Computed values

Crystal, Symmetry, System, Theory, Remark, Electron band mass [m₀]
Sr2AsF, R-3m, -, DFT-r2SCAN, -, 0.33
Zn2SnGeN4, Pmn2_1, (010)-plane biaxial strain: +2.25%, DFT-PBEsol, -, 0.08
ZrTiO4, P-42_1m, "uniaxial strain ∥ [001]: +2%, transverse dimensions constant", DFT-PBEsol, doubtful, 4.58
ZnSc4As4S, R3m, "uniaxial strain ∥ [11-20]: -1.5%, transverse dimensions constant", DFT-r2SCAN, doubtful, 3.38
SrPbH2O2ClBr, P3m1, +1.6% uniaxial strain along [11-20], DFT-HSE06, -, 0.51
TiCl2, Fmm2, (010)-plane biaxial strain: +1%, rVV10, doubtful, 1.29
BeZn4Se5, I-4, -, DFT-HSE06, -, 0.15
Pb4Sn3Te7, R3m, -, vdW-DF-C09, doubtful, 0.12